DFT results

| Formula | System | Method | Remark | Result |
|---|---|---|---|---|
| AlMe3 adsorbed on InP(100)-(2×2), ending in P dimers with one H each | undissociated, 0.72 molecules/nm² | r2SCAN+rVV10 | not checked against measurements; at best metastable, as a reacted form is lower in r2SCAN+rVV10 | adsorption energy (against half a free Al2Me6 molecule) -0.55 eV |
| CH4 adsorbed on bare Rh(111) | coverage 1.01 per nm², intact | vdW-DF2 | the same calculation in r2SCAN+rVV10 missed its lab check | adsorption energy (negative if bound) -0.14 eV |